Simulation summary

At the r2SCAN level, CaLa2IrO6 (P21/c) shows an effective mass of electrons at an angle of 22° to the normal of the (100) plane of 4.8 m_0, an electron effective mass along b of 6.6 m_0 and a conduction-band effective mass at 3° from [10−1] of 20 m_0.

At the r2SCAN+U level, CuRbCl2F (I4/mcm, No. 140) shows a magnetization M of 0.00 μB/atom.

At the r2SCAN level, Pt3CrSr2As4 (P-4m2, No. 115) shows an average QTAIM charge of Sr of 1.43 e, an average QTAIM charge of Cr of 0.81 e, an average QTAIM charge of Pt of -0.82 e and an average QTAIM charge of As of -0.31 e.

According to r2SCAN, ZrMg6Y (P-6m2, No. 187) has a formation energy from the elements of -0.01 eV per atom.